Calculated properties

Within r2SCAN ΔSCF on r2SCAN+rVV10 geometries, a surface Ta atom (bonded to H and 5 N; 0.7 Å below the adsorbate-free surface's top heavy atom; one of 2 alike) beside intact adsorbed B2H6 on bare, distorted (100) surface of cubic TaN (adsorbate coverage of 0.65 per nm²) (remark: its lab check passed, but had no case like this; the thin slab distorts; the surface is metastable, as it has a lower form; the slab is probably too thin, so it may be 0.4 eV off; at best metastable, as a reacted form is lower) is found to have a Ta 4f7/2 binding energy shift relative to the substrate peak of -0.17 eV, a Ta 4f7/2 core-level shift excluding final-state screening, relative to the same line of the substrate of -0.27 eV and a core-hole screening contribution to the Ta 4f7/2 BE shift relative to the substrate signal of 0.10 eV.